Calculated properties

compound & system & theory & remark & result \\
\hline
SiH2(NEt2)2 adsorbed on amorphous SiO2 with 4.1 OH per nm² & coverage 0.69 per nm², intact & r2SCAN+rVV10 & one small patch, and a learned potential made the glass; the surface is metastable, as it has a lower form & net Bader charge on the adsorbate 0.12 e; vacuum level shift on adsorption -0.28 eV \\
O$_3$ adsorbed on a (111) iridium surface already carrying 1.9 acetylacetonate groups per square nanometer & 1.61 nm² cell, acac: acetylacetonate & rev-vdW-DF2 & an adsorbed state may be short-lived; it may split as it lands & net Bader charge on the adsorbate -0.89 e; work function change on adsorption 0.18 eV; highest harmonic wavenumber of the adsorbate 716 cm-1 \\
Ru(C$_2$H$_5$)F$_4$* on Ru(0001) & - & rev-vdW-DF2 & - & net Bader charge on the adsorbate -1.29 e; work function change on adsorption (one adsorbate per 1.02 nm²) 0.57 eV; highest harmonic wavenumber of the adsorbate 3002 cm-1 \\
Rh(CO)$_2$* on Rh(111) & - & rev-vdW-DF2 & - & net Bader charge on the adsorbate -0.43 e; work function change on adsorption (one adsorbate per 1.01 nm²) 0.11 eV; highest harmonic wavenumber of the adsorbate 1791 cm-1 \\
AlMe2(OiPr) adsorbed on bare Mo(110) & adsorbed as the whole molecule, 0.89 per square nanometre & r2SCAN+rVV10 & at best metastable, as a reacted form is lower in r2SCAN+rVV10 & net Bader charge on the adsorbate -0.09 e; work function change on adsorption -0.77 eV \\
NF3 adsorbed on Si(111), with one H on each top Si atom & coverage 0.87 per nm², intact & r2SCAN+rVV10 & at best metastable, as a reacted form is lower in r2SCAN+rVV10 & net Bader charge on the adsorbate -0.02 e; vacuum level shift on adsorption 0.06 eV \\